vdW-DF predicts that Cu4AgTa (space group F-43m, No. 216) has a volume of 14.2 Å3/atom.